Compound, Symmetry, System, Theory, Remark, Result, lab value
BaCuZn2, R-3m, -, MACE-MPA-0 (machine-learned potential), -, atomic volume 24.6 Å3/atom, -
WRh2Al, P4/mmm, (100)-plane biaxial strain: +1%, SCAN, -, atomic volume 13.8 Å3/atom, -
MgLa2FeSe6, R-3, -, DFT (PBEsol), -, magnetic moment per atom 0.14 μ_B/atom, -
LiTaOsSn, F-43m, -, HSE06 hybrid DFT, -, atomic volume 15.6 Å3/atom, -
TaRu2In, Fm-3m, +4.5% shear strain between [110] and [001], HSE06 hybrid DFT, "doubtful: the average over energy may be far from the value at the Fermi level itself, and can even change the other way", density of states within about 0.2 eV of the Fermi energy 0.024 states/eV per atom, -
Cr5NiS8, P2/m, -, PET-OMat-S (machine-learned potential), -, atomic volume 16.3 Å3/atom, -
KHf2PbS6, C2/c, -, r2SCAN meta-GGA, -, mean first-shell distance ⟨R⟩ for the S site 2.602 Å, -
La2Sc4Bi2S, Cm, -, r²SCAN+D3(BJ), -, heat of formation -0.89 eV per atom, -
Se2S, P2_1, "under biaxial strain of -3.6% in the (001) plane, other dimensions fixed", DD-PBE0, -, calculated E_gap 2.35 eV, -
TiPt2Al5, I4/mmm, uniaxial strain ∥ [100]: -1.2%, PET-OMAD-S (machine-learned potential), -, E_strain 1.203 meV per atom; uniaxial tensile stress (negative in compression) -1.860 GPa, -
Hf2MnPt9, P4/mmm, "collinear AFM, moments changing sign from one (001) plane to the next", DFT (PBEsol), -, calculated E_gap 0.00 eV, -
VFeCoNi, Pmmm, -, MACE-MPA-0 (machine-learned potential), -, atomic volume 11.3 Å3/atom, -
TaSe2, R3m, P = 6 GPa, HSE06+D3(BJ), -, incompressibility 97 GPa, TaSe2 (phase not stated) at ambient pressure: bulk modulus = 44 GPa
hemusite (Cu6SnMoS8), -, -, HSE06 hybrid DFT, -, calculated E_gap 1.77 eV, -
KCdInCl6, P312, -, r2SCAN meta-GGA, -, shear modulus (VRH average) 7.58 GPa; isotropic Young's modulus in the Voigt–Reuss–Hill (VRH) scheme 20.02 GPa; c11 40.90 GPa; c12 21.73 GPa; c13 12.79 GPa, -
CdIn2GeBi4, I-42m, -, TM, doubtful: it includes the strain energy of another functional's geometry, heat of formation 0.20 eV per atom, -
Nb4Ge2BC, P312, -, MACE-MPA-0 (machine-learned potential), -, shear modulus (VRH average) 92.56 GPa; isotropic Young's modulus in the Voigt–Reuss–Hill (VRH) scheme 238.6 GPa; c11 277.1 GPa; c12 104.0 GPa; c13 163.1 GPa; c33 301.6 GPa, -
CsNaVF2Br4, I-4m2, -, HSE06 hybrid DFT, -, directionally averaged hole effective mass (harmonic mean) 1.257 m₀; maximum spin magnetic moment on a single atom 1.005 μ_B, -
Li3CoC4, Immm, -, r2SCAN meta-GGA, -, v_L (polycrystal) 7.275 km/s; polycrystalline transverse sound velocity 4.386 km/s; θ_D from elastic constants 670.2 K, -
Bi2RuAlO6, R-3, -, HSE06 hybrid DFT, -, magnetic moment per atom 0.10 μ_B/atom, -
Ni5GaAs, P4/mmm, -, DFT-LDA, -, atomic volume 11.5 Å3/atom, -
Al7As4Sb3, R3, -, DFT (PBEsol), -, incompressibility 63 GPa, -
OsRuFe2P4, Pm, -, optB86b-vdW, -, density of states within about 0.2 eV of the Fermi energy 0.462 states/eV per atom; spin polarization near the Fermi level -29.67 %; maximum spin magnetic moment on a single atom 0.228 μ_B, -
Zr2MoGe2, P4/mbm, -, r2SCAN meta-GGA, -, density 7.875 g/cm^3; average distance from each atom to its closest neighbor 2.625 Å; lattice constant a 6.829 Å; lattice parameter c 3.831 Å; average of the 9 shortest interatomic distances from the Ge site 2.737 Å, -